With PBEsol+U, we obtain for CdMn2O6Sn (R3) a theoretical band-gap energy of 1.10 eV.
Calculations on YNiB2 (Amm2) (+0.75% uniaxial strain along [100]) with CHGNet 0.3.0 (machine-learned potential) yield a strain energy of 0.281 meV/atom and a stress along the uniaxial loading direction (positive for tension) of 0.919 GPa.
With PBEsol, we obtain for Cu2RhTa (I-4m2) an elastic stiffness c13 of 179.2 GPa, an elastic stiffness c33 of 344.1 GPa, an elastic stiffness c44 of 91.27 GPa, an unscreened plasma energy averaged over polarisation directions of 2.611 eV, a ħω_p,ab of 3.034 eV and a Drude plasma energy ħω_p along the c axis of 1.427 eV.
With r2SCAN, we obtain for AgIrTi4 (P4/mmm) a volume per atom of 16.3 Å3/atom.
Calculations on AlKO4Zn2 (I-42m) with PBEsol on HSE06 bands with spin–orbit coupling yield a directionally averaged electron mobility at 300 K of 134.6 cm²/(V s), an electron mobility (⊥ c, 300 K) of 144.5 cm²/(V s) and an electron mobility along the c axis at 300 K of 114.8 cm²/(V s).
With r2SCAN, we obtain for Sc3HfAl2Rh6 (Immm) a heat of formation of -1.10 eV/atom.
Calculations on Al4CdP4Te (R3m) with HSE12 yield a theoretical direct gap Eg,dir of 1.924 eV.
With PBEsol, we obtain for KYIn2I5Cl (P1) (remark: without LO-TO splitting) a maximum zone-center phonon frequency (no LO-TO splitting) of 243 cm^-1.
With PBEsol, we obtain for MoPtNi2 (I-4m2) a min. optical phonon freq. at Γ (imag. as negative) of 159.7 cm^-1, an ab-plane electron-phonon resistivity at 300 K of 18.65 μΩ·cm, a phonon contribution to the c-axis resistivity at 300 K of 51.08 μΩ·cm, a dimensionless electron–phonon coupling λel-ph of 0.378 and an electronic mean free path at T = 300 K of 4.565 nm.
Calculations on GaIn5N6 (P3m1) with B3PW91 yield a theoretical band-gap energy of 1.19 eV.
Calculations on GeLaOPd (P4/nmm) with optPBE-vdW yield a volume per atom of 18.7 Å3/atom.
With SCAN+rVV10, we obtain for F3Pb (Fm-3m) a volume per atom of 22.4 Å3/atom.
With PBEsol, we obtain for AlB2PAs2 (Imm2) (at 15 GPa) (remark: without LO-TO splitting) a maximum zone-center phonon frequency (no LO-TO splitting) of 810 cm^-1.
With HSE06, we obtain for RhWZr2 (P4/mmm) a min. optical phonon freq. at Γ (imag. as negative) of 118.0 cm^-1.
With HSE06, we obtain for Ca2Sn3Al (Cm) a D(E) averaged from about 0.2 eV below to about 0.2 eV above EF of 0.399 states/eV per atom.
Calculations on Fe3PtNi2 (Cmmm) with MS1 yield a magnetization M of 1.70 μ_B/atom.